DFT results

crystal	symmetry	method	remark	calculated smallest direct band-gap energy E_g,dir [eV]	calculated energy gap including spin-orbit interaction [eV]
CsTbS2	P63/mmc	hybrid DFT (HSE06)	4f levels left out	3.69	3.01